α-cristobalite SiO2(101) with an F coverage of 4.9 nm⁻², etch step (*O)SiF3 + F(g) → *O• + SiF4(g) (F• breaking the last Si-O back bond, from the Si side; once the site has reacted with 2 HF), 1.63 nm² supercell | r²SCAN+rVV10 | Bader charge of the reacting Si atom at the transition state: 3.39 e | Bader charge of the reacting O atom at the transition state: -1.64 e | Bader charge of the reacting F atom at the transition state: -0.24 e